Simulation summary

the aqueous cleavage of the Si-Ge bond of SiH2(GeH3)-GeH3 (a cluster model of SiGe) by HF2⁻, 1 further explicit water, etchant at 1 mol/L, associative path by ωB97M-V/SMD//B3LYP-D4 (remark: this method missed its lab check; the change with temperature is unreliable; a lower path may exist; with so few waters the barrier may be far off; ωB97M-V's barriers for Ge and SiGe are far above those from measured etch rates) → Gibbs energy barrier at 80 °C (largest rise from the reactants or any minimum reached first) 105.5 kJ/mol, log10 of the Eyring rate per bond in s⁻¹ (80 °C, 1 mol/L of etchant) -2.7
SiF3-NHSiH3 + HF reaction in water (Si–N bond breaking, silicon nitride cluster model), with 4 extra explicit water molecules and 1 M etchant, via an associative route by ωB97M-V/SMD//B3LYP-D4 (remark: this method missed its lab check; the change with temperature is unreliable; ωB97M-V's Si-N barriers are far below those from measured etch rates) → Gibbs energy barrier at 80 °C (largest rise from the reactants or any minimum reached first) 45.8 kJ/mol, log10 of the Eyring rate per bond in s⁻¹ (80 °C, 1 mol/L of etchant) 6.1
the aqueous cleavage of the Si-O bond of Si(OSiH3)F2-OSiH3 (a cluster model of SiO2) by H3PO4, 6 further explicit waters, etchant at 1 mol/L, associative path by ωB97M-V/SMD//B3LYP-D4 (remark: this method missed its lab check; the change with temperature is unreliable) → Gibbs energy barrier at 80 °C (largest rise from the reactants or any minimum reached first) 79.9 kJ/mol, log10 of the Eyring rate per bond in s⁻¹ (80 °C, 1 mol/L of etchant) 1.1, Gibbs energy barrier at 160 °C (largest rise from the reactants or any minimum reached first) 99.0 kJ/mol, log10 of the Eyring rate per bond in s⁻¹ (160 °C, 1 mol/L of etchant) 1.0
the aqueous cleavage of the Si-O bond of Si(CH3)(OH)2-OSiH3 (a cluster model of a low-k organosilicate) by HF2⁻, 1 further explicit water, etchant at 1 mol/L, associative path by ωB97M-V/SMD//B3LYP-D4 (remark: this method missed its lab check; the change with temperature is unreliable; with so few waters the barrier may be far off) → Gibbs energy barrier at 80 °C (largest rise from the reactants or any minimum reached first) 61.9 kJ/mol, log10 of the Eyring rate per bond in s⁻¹ (80 °C, 1 mol/L of etchant) 3.7
aqueous oxidation of the Si-H bond of Si-H on the dimer of a nine-atom cage cut from Si(100) and capped with H (a cluster model of silicon) by peracetic acid with HF, 3 additional explicit water molecules, 1 M preassociated etchant, single-step oxidation by ωB97M-V/SMD//B3LYP-D4 (remark: this method missed its lab check; the change with temperature is unreliable) → Gibbs energy barrier at 80 °C (largest rise from the reactants or any minimum reached first) 144.2 kJ/mol, log10 of the Eyring rate per bond in s⁻¹ (80 °C, 1 mol/L of preassociated etchant) -8.5
Si–O bond scission in aqueous SiF3-OSi(OH)2F, a molecular model of SiO2, by H2O with the aid of H3PO4, with 3 extra explicit water molecules and 1 M etchant, via an associative route by ωB97M-V/SMD//B3LYP-D4 (remark: this method missed its lab check; the change with temperature is unreliable; rough, as its top isn't a saddle) → Gibbs energy barrier at 80 °C (largest rise from the reactants or any minimum reached first, even off the path) 50.8 kJ/mol, Gibbs energy barrier at 160 °C (largest rise from the reactants or any minimum reached first, even off the path) 68.5 kJ/mol
Si-C bond cleavage of the Si(OH)3-C6H5 cluster by F⁻ in aqueous solution (pristine or plasma-exposed low-k film model), with 3 extra explicit water molecules and 1 M etchant, via an associative route by ωB97M-V/SMD//B3LYP-D4 (remark: this method missed its lab check; the change with temperature is unreliable) → Gibbs energy barrier at 80 °C (largest rise from the reactants or any minimum reached first) 147.7 kJ/mol, log10 of the Eyring rate per bond in s⁻¹ (80 °C, 1 mol/L of etchant) -9.0
aqueous-phase Si–Cl bond scission in SiCl2(OH)-Cl by water (aided by HF), with 3 extra explicit water molecules and 1 M etchant, via an associative route by ωB97M-V/SMD//B3LYP-D4 (remark: this method missed its lab check; the change with temperature is unreliable; another of the molecules may react from a side branch more easily) → Gibbs energy barrier at 80 °C (largest rise from the reactants or any minimum reached first) 58.9 kJ/mol
the aqueous cleavage of the Ge-Ge bond of Ge(GeH3)2F-GeH3 (a cluster model of germanium) by OH⁻, 3 further explicit waters, etchant at 1 mol/L, associative path by ωB97M-V/SMD//B3LYP-D4 (remark: this method missed its lab check; the change with temperature is unreliable; ωB97M-V's barriers for Ge and SiGe are far above those from measured etch rates) → Gibbs energy barrier at 80 °C (largest rise from the reactants or any minimum reached first) 95.0 kJ/mol, log10 of the Eyring rate per bond in s⁻¹ (80 °C, 1 mol/L of etchant) -1.2
aqueous Ge–Si oxidation reaction between H2O2 and the GeF3–SiH3 molecular cluster model of SiGe, reactants plus 3 explicit H2O, etchant conc. 1 M, multistep oxidative route by ωB97M-V/SMD//B3LYP-D4 (remark: this method missed its lab check; the change with temperature is unreliable; ωB97M-V's barriers for Ge and SiGe are far above those from measured etch rates) → Gibbs energy barrier at 80 °C (largest rise from the reactants or any minimum reached first, even off the path) 71.7 kJ/mol, log10 of the Eyring rate per bond in s⁻¹ (80 °C, 1 mol/L of etchant) 2.3
cleavage of the Si–N bond in the cluster model Si(OSiH3)3–NHSiH3 of silicon oxynitride by HF with HCl in water, 3 additional explicit water molecules, 1 M preassociated etchant, associative pathway by ωB97M-V/SMD//B3LYP-D4 (remark: this method missed its lab check; the change with temperature is unreliable; ωB97M-V's Si-N barriers are far below those from measured etch rates) → Gibbs energy barrier at 80 °C (largest rise from the reactants or any minimum reached first) 45.0 kJ/mol, log10 of the Eyring rate per bond in s⁻¹ (80 °C, 1 mol/L of preassociated etchant) 6.2
hydrolytic Si–N scission by the acid H3O⁺(aq) in a SiF3-NHSi(NH2)3 cluster representing silicon nitride, with 3 extra explicit water molecules and 1 M etchant, via an associative route by ωB97M-V/SMD//B3LYP-D4 (remark: this method missed its lab check; the change with temperature is unreliable; ωB97M-V's Si-N barriers are far below those from measured etch rates) → Gibbs energy barrier at 80 °C (largest rise from the reactants or any minimum reached first) 34.7 kJ/mol, log10 of the Eyring rate per bond in s⁻¹ (80 °C, 1 mol/L of etchant) 7.7, Gibbs energy barrier at 160 °C (largest rise from the reactants or any minimum reached first) 36.2 kJ/mol, log10 of the Eyring rate per bond in s⁻¹ (160 °C, 1 mol/L of etchant) 8.6